Simulation summary

V2MoFe (Fm-3m) by DFT-PBEsol -> DOS within ~0.4 eV of EF 0.771 states/eV per atom
Mg2In9Ga (P4/mmm), neutral In vacancy (VIn) (site 3 of 4), 24-atom cell by DFT-r2SCAN -> DOS within ~0.4 eV of EF 0.408 states/eV per atom
TiAl3-type Pd3In, Hg-on-In substitution (HgIn), 1 in 8 by BEEF-vdW -> DOS within ~0.4 eV of EF 0.552 states/eV per atom
Hf2V3Rh (R-3m), neutral Rh on the vanadium site (Rh_V), 24-atom cell by r2SCAN-L -> DOS within ~0.4 eV of EF 0.909 states/eV per atom
TiHfTaSe6 (P3m1) by DFT-r2SCAN -> DOS within ~0.4 eV of EF 0.320 states/eV per atom
HfTiGe (P31m), neutral Ge vacancy (VGe) (next to 6 Hf and 3 Ti), 27-atom cell by DFT-r2SCAN -> DOS within ~0.4 eV of EF 0.651 states/eV per atom
Mg3Y4Ir (P4/mmm), neutral Ir vacancy (VIr), 32-atom cell by DFT-r2SCAN -> DOS within ~0.4 eV of EF 0.837 states/eV per atom
NbPtB (Cmcm), P-on-B substitution (PB), 1 in 10 by DFT-HSE06 -> DOS within ~0.4 eV of EF 0.300 states/eV per atom
La5SnTe4 (I4/m), Y-on-La substitution (YLa) (next to 1 Sn and 5 Te), 1 in 15 by rev-vdW-DF2 -> DOS within ~0.4 eV of EF 0.501 states/eV per atom
CrPt6In (P4/mmm), Cu-on-Cr substitution (CuCr), 1 in 4 by DFT-PBEsol -> DOS within ~0.4 eV of EF 0.895 states/eV per atom, spin polarisation in the vicinity of the Fermi level 32.05 %, largest single-site spin moment (m_max) 2.374 μ_B
NbIn (I4/mmm) by MS0 -> DOS within ~0.4 eV of EF 0.604 states/eV per atom
CoPtIr2Ge2Si6 (Pm) by DFT-r2SCAN -> DOS within ~0.4 eV of EF 0.265 states/eV per atom, mixing enthalpy with respect to R3m CoIrGeSi3 and R3m PtIrGeSi3 8.777 meV/atom
HfAgZn (P-62m), neutral Ag vacancy (VAg) (next to 2 Ag, 3 Hf and 6 Zn), 27-atom cell by DFT-PBEsol -> DOS within ~0.4 eV of EF 0.627 states/eV per atom
Ba2CuPoO6 (Fm-3m) by BLYP -> DOS within ~0.4 eV of EF 0.324 states/eV per atom
HfTi4C2N3 (C2/m), neutral N-on-C antisite, 30-atom cell by DFT-r2SCAN -> DOS within ~0.4 eV of EF 0.339 states/eV per atom
Ti2AlN (P63/mmc), Rh substituting for Al, 12.5% Rh by HSE03 -> DOS within ~0.4 eV of EF 0.347 states/eV per atom
La3In3Ga (P-1) by DFT (LDA) -> DOS within ~0.4 eV of EF 0.905 states/eV per atom
A-site-ordered perovskite EuCu3Mn4O12, Cr-on-Mn substitution (CrMn), 1 in 8 by DFT-r2SCAN (remark: not the ground state) -> DOS within ~0.4 eV of EF 0.388 states/eV per atom, spin polarisation in the vicinity of the Fermi level 72.45 %, net spin magnetic moment per cell 42.98 μ_B, largest single-site spin moment (m_max) 6.044 μ_B
Ge2Si5C5Sn2 (R3m) by DFT-HSE06 -> DOS within ~0.4 eV of EF 0.105 states/eV per atom
Ca2Ni3GaSi4 (C222) by mBEEF -> DOS within ~0.4 eV of EF 0.384 states/eV per atom
Hf4BN3 (Pm-3m) by DFT-PBEsol -> DOS within ~0.4 eV of EF 0.273 states/eV per atom
GaSn2As (I-42d) by r2SCAN+SOC -> DOS within ~0.4 eV of EF 0.050 states/eV per atom
VAu6Cu (Pmmm) by DFT-HSE06 -> DOS within ~0.4 eV of EF 0.331 states/eV per atom, largest single-site spin moment (m_max) 2.646 μ_B
Pd4CuIn (C2/m) by DFT (LDA) -> DOS within ~0.4 eV of EF 0.571 states/eV per atom